C12H11IN2S (space group Cc); r2SCAN+rVV10; mean Bader charge on carbon atoms: 0.17 e; mean Bader charge on hydrogen atoms: 0.09 e; mean Bader charge on nitrogen atoms: -1.34 e; mean Bader charge on sulfur atoms: 0.43 e; mean Bader charge on iodine atoms: -0.73 e
cubic K2SiF6; DFT (r2SCAN); compression modulus: 25 GPa